Computed values

Within r2SCAN meta-GGA, BaBiF$_6$ (R$\bar{3}$m, rhombohedral) (at 2 GPa) is found to have a unit-cell edge length a of 7.557 angstrom, a c-axis length of 7.625 angstrom, a ρ$_{calc}$ of 6.081 g/cm³, an avg. NN distance r$_{NN}$ of 2.212 angstrom, a distance from barium to the closest atom in its first coordination shell of 2.753 angstrom and a maximum distance from Ba to its first-shell neighbors of 2.903 angstrom.
Within HSE06+D3, C$_4$H$_{10}$NO$_5$Re (Pca2$_1$, orthorhombic) (at 1.5 GPa) is found to have a calculated E$_g$ (direct) of 5.206 eV.